Simulation summary

MgZr (R-3m, No. 166); r²SCAN+rVV10; density of states within about 0.2 eV of the Fermi level: 0.550 states/eV per atom; mean Fermi velocity: 4.467 10⁵ m/s